| formula | system | theory | remark | result |
|---|---|---|---|---|
| acetic acid adsorbed on TiN(111), with a full layer of O in the places of the next N | coverage 1.08 per nm², intact | rev-vdW-DF2 | an idealized termination; at best metastable, as a reacted form is lower in r2SCAN+rVV10; a bond of the surface opens | shortest bond from adsorbate O to surface Ti 2.00 Å |
| EtCOOH adsorbed on bare C54-TiSi2(001) | associative (non-dissociative) adsorption at 0.64 nm⁻² | r²SCAN+rVV10 | the thin slab distorts; the surface is metastable, as it has a lower form; a bond of the surface opens | shortest bond from adsorbate O to surface Ti 2.14 Å; shortest bond from adsorbate C to surface Si 1.99 Å; shortest bond from adsorbate O to surface Si 1.82 Å; largest change in C-O bond length on adsorption 0.216 Å; largest change in C-C bond length on adsorption 0.017 Å |